Calculated properties

[r2SCAN + Kubo-Greenwood on PBEsol geometries] Cu in Fm-3m, randomly placed interstitial O atoms, 2.9 per 100 lattice sites, atoms at rest, averaged over directions (remark: not checked against measurements): residual resistivity = 18.7 μΩ cm, residual resistivity per defect concentration = 6.5 μΩ cm per % of sites
[r2SCAN + Kubo-Greenwood on PBEsol geometries] scandium trialuminide in Pm-3m, cubic, vacancies created by randomly removing Al atoms, 12.0 per 100 lattice sites, or 16% of the Al sites, atoms at rest, averaged over directions (remark: not checked against measurements): residual resistivity = 116 μΩ cm, residual resistivity per defect concentration = 9.7 μΩ cm per % of sites
[r2SCAN + Kubo-Greenwood on PBEsol geometries] nickel disilicide in Fm-3m, cubic, N atoms dispersed at random in the lattice interstices, 5.8 per 100 lattice sites, atoms at rest, averaged over directions (remark: not checked against measurements; not fully relaxed): residual resistivity = 115 μΩ cm, residual resistivity per defect concentration = 20 μΩ cm per % of sites
[r2SCAN + Kubo-Greenwood on PBEsol geometries] a-Al4Ca, melt-quenched, atoms at rest (remark: this method missed its lab check on glasses; a learned potential made the glass): residual resistivity = 102 μΩ cm
[r2SCAN + Kubo-Greenwood on PBEsol geometries] tungsten carbide in P-6m2, hexagonal, nitrogen atoms randomly occupying carbon lattice sites, 2.9 per 100 lattice sites, or 6% of the C sites, atoms at rest, averaged over directions (remark: not checked against measurements; over 15% unsure, as the sampled cells differ; the extrapolation to zero broadening is over 20% unsure; the cells have too few levels near the Fermi level for a sure extrapolation; may be somewhat high, as the method gives the perfect crystal a resistivity too): residual resistivity = 4.7 μΩ cm, residual resistivity per defect concentration = 1.6 μΩ cm per % of sites
[PBEsol + Kubo-Greenwood] molybdenum in Im-3m, cubic, B atoms dispersed at random in the lattice interstices, 12.0 per 100 lattice sites, atoms at rest, averaged over directions (remark: not checked against measurements): residual resistivity = 57.3 μΩ cm, residual resistivity per defect concentration = 4.8 μΩ cm per % of sites
[LDA + Kubo-Greenwood on PBEsol geometries] TaN in Fm-3m, randomly placed Ta vacancies, 2.9 per 100 lattice sites, or 6% of the Ta sites, atoms at rest, averaged over directions (remark: not checked against measurements; over 15% unsure, as the sampled cells differ; may be somewhat high, as the method gives the perfect crystal a resistivity too; the perfect host distorts too; part may come from the host's own distortion): residual resistivity = 60.2 μΩ cm, residual resistivity per defect concentration = 21 μΩ cm per % of sites
[r2SCAN + Kubo-Greenwood on PBEsol geometries] IrAl intermetallic in Pm-3m, cubic, copper atoms randomly occupying aluminum lattice sites, 11.8 per 100 lattice sites, or 24% of the Al sites, atoms at rest, averaged over directions (remark: not checked against measurements; spin-orbit coupling, which is left out, would probably raise it): residual resistivity = 46.2 μΩ cm, residual resistivity per defect concentration = 3.9 μΩ cm per % of sites
[r2SCAN + Kubo-Greenwood on PBEsol geometries] zirconium monosilicide in Cmcm, orthorhombic, vacancies created by randomly removing Si atoms, 6.2 per 100 lattice sites, or 12% of the Si sites, atoms at rest, averaged over directions (remark: not checked against measurements): residual resistivity = 150 μΩ cm, residual resistivity per defect concentration = 24 μΩ cm per % of sites
[PBEsol + Kubo-Greenwood] Mo3Al intermetallic in Pm-3n, cubic, O atoms dispersed at random in the lattice interstices, 6.2 per 100 lattice sites, atoms at rest, averaged over directions (remark: not checked against measurements): residual resistivity = 103 μΩ cm, residual resistivity per defect concentration = 16 μΩ cm per % of sites
[LDA + Kubo-Greenwood on PBEsol geometries] titanium trialuminide in I4/mmm, tetragonal, disorder due to antisite defects, D022 structure, long-range order parameter 0.89, where 1 is ordered and 0 random, atoms at rest, averaged over directions (remark: not checked against measurements): residual resistivity = 106 μΩ cm
[PBEsol + Kubo-Greenwood] ruthenium aluminide in Pm-3m, cubic, disorder due to antisite defects, long-range order parameter 0.91, where 1 is ordered and 0 random, atoms at rest, averaged over directions (remark: not checked against measurements; run without spin, though such a defect may be magnetic): residual resistivity = 48.7 μΩ cm
[PBEsol + Kubo-Greenwood] nickel monosilicide in Pnma, orthorhombic, C atoms dispersed at random in the lattice interstices, 6.2 per 100 lattice sites, begun on the site that a learned potential chose, atoms at rest, averaged over directions (remark: not checked against measurements; the interstitials may not be on their most stable site; another site could change it twofold or more; many defects may have changed form on relaxing; a cell changed shape, which a film might not allow): residual resistivity = 136 μΩ cm, residual resistivity per defect concentration = 22 μΩ cm per % of sites
[PBEsol + Kubo-Greenwood] W2N in I41/amd, randomly placed Al atoms on W sites, 6.2 per 100 lattice sites, or 9% of the W sites, atoms at rest, averaged over directions (remark: not checked against measurements): residual resistivity = 93.8 μΩ cm, residual resistivity per defect concentration = 15 μΩ cm per % of sites
[PBEsol + Kubo-Greenwood] a-Al5W, melt-quenched, atoms at rest (remark: the same calculation in r2SCAN missed its lab check on glasses; a learned potential made the glass): residual resistivity = 144 μΩ cm
[LDA + Kubo-Greenwood on PBEsol geometries] Mo3Si in Pm-3n, randomly placed Mo atoms on Si sites, 3.1 per 100 lattice sites, or 12% of the Si sites, atoms at rest, averaged over directions (remark: not checked against measurements): residual resistivity = 60.3 μΩ cm, residual resistivity per defect concentration = 19 μΩ cm per % of sites
[LDA + Kubo-Greenwood on PBEsol geometries] iridium monosilicide in Pnma, orthorhombic, vacancies created by randomly removing Ir atoms, 6.0 per 100 lattice sites, or 12% of the Ir sites, atoms at rest, averaged over directions (remark: not checked against measurements; over 15% unsure, as the sampled cells differ; the true value may be far higher, owing to localization; part may come from the host's own distortion): residual resistivity = 278 μΩ cm, residual resistivity per defect concentration = 46 μΩ cm per % of sites
[r2SCAN + Kubo-Greenwood on PBEsol geometries] rhodium aluminide in Pm-3m, cubic, fluorine atoms randomly occupying rhodium lattice sites, 2.8 per 100 lattice sites, or 6% of the Rh sites, atoms at rest, averaged over directions (remark: not checked against measurements; many defects may have changed form on relaxing): residual resistivity = 70.3 μΩ cm, residual resistivity per defect concentration = 25 μΩ cm per % of sites
[PBEsol + Kubo-Greenwood] WSi2 in I4/mmm, randomly placed W vacancies, 5.8 per 100 lattice sites, or 17% of the W sites, atoms at rest, averaged over directions (remark: not checked against measurements; the cells have too few levels near the Fermi level for a sure extrapolation; the true value may be far higher, owing to localization; the host has few or slow carriers, so it may be off severalfold): residual resistivity = 666 μΩ cm, residual resistivity per defect concentration = 110 μΩ cm per % of sites
[r2SCAN + Kubo-Greenwood on PBEsol geometries] rhodium in Fm-3m, cubic, B atoms dispersed at random in the lattice interstices, 12.0 per 100 lattice sites, atoms at rest, averaged over directions (remark: not checked against measurements): residual resistivity = 16.0 μΩ cm, residual resistivity per defect concentration = 1.3 μΩ cm per % of sites
[LDA + Kubo-Greenwood on PBEsol geometries] Ni5Al3 intermetallic in Cmmm, orthorhombic, vacancies created by randomly removing Ni atoms, 6.2 per 100 lattice sites, or 10% of the Ni sites, atoms at rest, averaged over directions (remark: not checked against measurements; may be somewhat high, as the method gives the perfect crystal a resistivity too; a cell changed shape, which a film might not allow): residual resistivity = 53.5 μΩ cm, residual resistivity per defect concentration = 8.6 μΩ cm per % of sites
[PBEsol + Kubo-Greenwood] tantalum in Im-3m, cubic, H atoms dispersed at random in the lattice interstices, 6.0 per 100 lattice sites, atoms at rest, averaged over directions (remark: not checked against measurements): residual resistivity = 4.3 μΩ cm, residual resistivity per defect concentration = 0.72 μΩ cm per % of sites
[LDA + Kubo-Greenwood on PBEsol geometries] Pd2Si in P-62m, randomly placed interstitial O atoms, 12.2 per 100 lattice sites, atoms at rest, averaged over directions (remark: not checked against measurements; from only two cells; part may come from the host's own distortion; the lattice partly rebuilt itself on relaxing; a cell changed shape, which a film might not allow): residual resistivity = 194 μΩ cm, residual resistivity per defect concentration = 16 μΩ cm per % of sites
[LDA + Kubo-Greenwood on PBEsol geometries] zirconium trialuminide in I4/mmm, tetragonal, vacancies created by randomly removing Zr atoms, D023 structure, 12.0 per 100 lattice sites, or 48% of the Zr sites, atoms at rest, averaged over directions (remark: not checked against measurements; a cell changed shape, which a film might not allow): residual resistivity = 139 μΩ cm, residual resistivity per defect concentration = 12 μΩ cm per % of sites